Sr2UZrO6 (space group No. 14) by r2SCAN+U → zz component of the Sr electric-field-gradient tensor in its principal axis system -5.32 ×10²¹ V/m², asymmetry parameter of the electric field gradient at Sr 0.13, Sr quadrupolar coupling constant C_Q (absolute value) 39.3 MHz, highest NQR transition frequency for Sr 6.53 MHz, zz component of the Zr electric-field-gradient tensor in its principal axis system 1.79 ×10²¹ V/m², asymmetry parameter of the electric field gradient at Zr 0.46
C20H14N2O (space group No. 2) by r2SCAN+rVV10 → zz component of the O electric-field-gradient tensor in its principal axis system -17.6 ×10²¹ V/m², asymmetry parameter of the electric field gradient at O 0.16, O quadrupolar coupling constant C_Q (absolute value) 10.9 MHz, highest NQR transition frequency for O 3.24 MHz